Simulation summary

At the MACE-MPA-0 (machine-learned potential) level, Ba2AcLaO4I2 (Cm, #8) shows a bulk elastic modulus of 31 GPa.